[PBEsol ΔSCF on r2SCAN+rVV10 geometries] amorphous InGaZnO4 with 6.9 OH per nm², surface Ga atom (bonded to 3 O, and to Cl of the adsorbate; 1.3 Å below the adsorbate-free surface's top heavy atom) beside reacted Si2Cl6 (split into Cl5Si2 (on O) and Cl (on Ga)), coverage 0.86 per nm² (remark: its lab check passed, but had no case like this; one small patch, and a learned potential made the glass; the surface is metastable, as it has a lower form; its calibration, in a metal, may not carry over; other products may be lower): core-level Ga 2p3/2 binding energy (from the vacuum level of the adsorbate-free surface, calibrated to one measured line) = 1122.21 eV